Simulation summary

Formula; System; Method; Remark; Result
(101) face of alpha-cristobalite SiO2 carrying 4.9 hydroxyls per square nanometre as single silanols; Al atom (bonded to 3 H and N, and to O of the surface) of intact adsorbed AlH3(NEtMe2), at a coverage of 0.61/nm²; HSE06 ΔSCF on r2SCAN+rVV10 geometries; "its lab check passed, but had no case like this; its calibration, in a metal, may not carry over"; core-level Al 2p3/2 binding energy (from the vacuum level of the adsorbate-free surface, calibrated to one measured line) 78.50 eV
Ge(100) slab with F surface coverage of 7.8 atoms per square nanometre, built from the bare p(2×2) surface with buckled dimers; removal of one surface atom as GeF(g), surface area of 1.28 nm² per cell; rev-vdW-DF2//r2SCAN+rVV10; "not checked against measurements; a rebuilt layer, which a real surface needn't reach; an upper bound"; removal energy (at the easiest site found, with any ligands taken from the surface) 3.40 eV